Computed values

compound, case, theory, remark, result
H_i point defect near the interface of a-ZrO2 on a-Al2O3, "on the a-ZrO2 side, 2.8 Å from interface 1, bonds: 1 O at charge +1, 2 Zr at charge -1", HSE, one site in one model; its depth differs with its charge, "net spin moment (charge state +1) 0.00 μB; length of the H atom's shortest bond, to O (charge state +1) 0.968 Å; intrinsic atomic orbital (IAO) charge of the H atom (charge state +1) 0.40 e"
"Cl-covered Si0.5Ge0.5(001)-2×1, strained to the lattice of Si (−2.0%)", "reaction SiCl2(g) + Cl* → SiCl3* (insertion in a surface bond) at a surface Si atom, 2.36 nm² cell", transition-state theory on HSE06-D3(BJ)//r2SCAN+rVV10, not checked against measurements; one random arrangement of the alloy, "log10 of the rate of crossing the barrier in s⁻¹ (from the gas at 1 Torr, per free site, 400 °C) 1.0; log10 of the rate of crossing the barrier in s⁻¹ (from the gas at 1 Torr, per free site, 600 °C) 1.1; log10 of the rate of crossing the barrier in s⁻¹ (from the gas at 1 Torr, per free site, 800 °C) 1.2; log10 of the rate of crossing the barrier in s⁻¹ (from the gas at 1 Torr, per free site, 1000 °C) 1.3; log10 of the rate constant of crossing the barrier in s⁻¹ (from the adsorbed state, 400 °C) 9.0; log10 of the rate constant of crossing the barrier in s⁻¹ (from the adsorbed state, 600 °C) 9.6"